## orthorhombic W3Ag (Cmmm), (010) face, d_slab = 4.4 Å
PBE results
remark: doubtful: it includes the strain energy of another functional's geometry
surface energy: 2.14 J/m2

## lautite (CuAsS) (Pnma), (100) face, d_slab = 5.7 Å
r2SCAN results
remark: doubtful: it includes the strain energy of another functional's geometry
surface energy: 0.44 J/m2

## orthorhombic NiCu3 (Pmmm), (110) face, d_slab = 6.2 Å
PBEsol results
remark: doubtful: it includes the strain energy of another functional's geometry
surface energy: 2.19 J/m2

## hexagonal YGaPb (P-62m), (10-10) face, d_slab = 19.9 Å
SevenNet-0 (machine-learned potential) results
surface energy: 0.71 J/m2

## trigonal Ga2AlAs3 (P3m1), (11-20) face, d_slab = 10.1 Å
PBEsol results
surface energy: 0.73 J/m2

## LaCoSi (P4/nmm), (100) surface, 8.1 Å film
SevenNet-0 (machine-learned potential) results
surface energy: 0.99 J/m2

## hexagonal NbSi2, (0001) face, d_slab = 11.0 Å
PBE results
remark: doubtful: it includes the strain energy of another functional's geometry
surface energy: 2.25 J/m2

## orthorhombic CoNi2Si6 (Immm), (100) face, d_slab = 5.7 Å
PBEsol results
surface energy: 1.77 J/m2